According to r²SCAN, neutral Hg on the Zn site (Hg_Zn) (next to 4 Te) in ordered Hg0.5Zn0.5Se0.5Te0.5 [P3m1] (supercell size: 32 atoms) has a computed E_LUMO − E_HOMO of 0.000 eV.

At the PBEsol+DMFT level, the (10-10) surface plane of W2Co3Ni3 [R32] (film 3.9 angstroms in thickness) shows a max. long-lived d moment (PM state) of 1.085 μ_B, a largest instantaneous d-electron local moment of 1.694 μ_B and a mass enhancement m*/m of 2.176.